DFT results

Crystal & Symmetry & Case & Method & Remark & Result \\
\hline
Sc$_2$SbSe & No. 166 & - & DFT (PBEsol) & - & density of states within about 0.2 eV of the Fermi level 0.478 states/eV per atom; mean Fermi velocity 4.906 10⁵ m/s \\
CaIr5 & P6/mmm & on the lattice of CaCo5 & SCAN & - & density of states within about 0.2 eV of the Fermi level 0.971 states/eV per atom \\
ZrRuIr2 & P4/mmm & - & HSE06 hybrid DFT & - & density of states within about 0.2 eV of the Fermi level 0.646 states/eV per atom; mean Fermi velocity 7.056 10⁵ m/s \\
Mo$_2$FeGaN & No. 123 & lattice fixed to that of Cr$_2$FeGaN & PBEsol+SOC & doubtful: a control may not isolate what it is meant to, or may not be quite as described & density of states within about 0.2 eV of the Fermi level 0.524 states/eV per atom; largest spin moment on one atom 1.401 μB; largest orbital moment on one atom, in size 0.077 μB \\
Li2MoF6 & P312 & - & rSCAN & - & density of states within about 0.2 eV of the Fermi level 0.723 states/eV per atom; spin polarisation near the Fermi level 100 %; largest spin moment on one atom 1.717 μB \\
AgZnTe2 & I-42d & +1.5% uniaxial strain along [110] & HSE06 hybrid DFT & - & density of states within about 0.2 eV of the Fermi level 0.567 states/eV per atom \\
CoNi$_4$ & No. 87 & applied [110]–[001] shear of +4.5% & HSE06 hybrid DFT & - & density of states within about 0.2 eV of the Fermi level 0.279 states/eV per atom; spin polarisation near the Fermi level -31.29 %; largest spin moment on one atom 2.139 μB \\
Rh$_5$Pd$_2$Zn & No. 139 & lattice fixed to that of Pt$_5$Pd$_2$Zn & DFT (PBEsol) & - & density of states within about 0.2 eV of the Fermi level 1.569 states/eV per atom \\
Ag$_2$CuAl$_2$ & No. 139 & - & DFT-LDA & - & density of states within about 0.2 eV of the Fermi level 0.286 states/eV per atom \\
Pt$_2$NiAg$_3$ & No. 12 & - & r2SCAN+rVV10 & - & density of states within about 0.2 eV of the Fermi level 0.556 states/eV per atom \\
Pt2Si & I4/mmm & +2.4% biaxial strain in the (100) plane & HSE06 hybrid DFT & - & density of states within about 0.2 eV of the Fermi level 0.199 states/eV per atom; mean Fermi velocity 13.18 10⁵ m/s; energy relative to the unstrained cell 12.14 meV/atom; mean in-plane stress, positive in tension 4.439 GPa \\
LaAgPb & No. 186 & - & DFT-LDA & - & density of states within about 0.2 eV of the Fermi level 0.206 states/eV per atom \\
InMn$_2$Rh$_3$ & No. 123 & - & r2SCAN meta-GGA & - & density of states within about 0.2 eV of the Fermi level 0.675 states/eV per atom; spin polarisation near the Fermi level 53.98 %; largest spin moment on one atom 3.871 μB \\
Mo8Cr & I4/mmm & +1% biaxial strain in the (001) plane & r2SCAN+rVV10 & - & density of states within about 0.2 eV of the Fermi level 0.577 states/eV per atom; energy relative to the unstrained cell 5.390 meV/atom; mean in-plane stress, positive in tension 5.510 GPa \\
Ru$_2$B$_3$ & No. 194 & - & DFT-LDA & - & density of states within about 0.2 eV of the Fermi level 0.206 states/eV per atom \\
InSnTe$_2$ & No. 123 & - & r2SCAN meta-GGA & - & density of states within about 0.2 eV of the Fermi level 0.393 states/eV per atom; mean Fermi velocity 6.271 10⁵ m/s \\